First-principles data

Within a study of an altermagnet's splitting in HSE06 (with r2SCAN+U's k-mesh correction), Fe₂TiO₅ (Cc, monoclinic) (remark: from a coarse k-mesh) is found to have a mean altermagnetic splitting in HSE06 of 0.059 eV. Bi₂B₆O₉ (P321, trigonal) was studied in r2SCAN+rVV10, where its density equals 4.47 g/cm³, its energy above competing phases equals 65 meV/atom and its cohesive energy equals 6.25 eV/atom. Within r2SCAN, SrFeAsO (P2₁/m, monoclinic) is found to have a calculated band gap of 0.00 eV. In₁₂P₁₀S₃ (R3, rhombohedral) was studied in r2SCAN+rVV10, where its bulk modulus equals 54 GPa. HfRu5Cu2 (P3) was studied in r2SCAN, where its density equals 11.97 g/cm³, its energy above competing phases equals 69 meV/atom, its cohesive energy equals 5.85 eV/atom and its states at Fermi level equals 0.59 per eV per atom. YRhGaSb₃ (I4/mmm, tetragonal) was studied in r2SCAN+rVV10, where its energy of formation equals -0.69 eV/atom. Cu₃Ga₂P₄ (R3m, rhombohedral) was studied in r2SCAN+rVV10, where its volume equals 16.9 Å³/atom. Nb₂V₄O₉ (Cc, monoclinic) was studied in HSE06, where its calculated band gap equals 1.14 eV.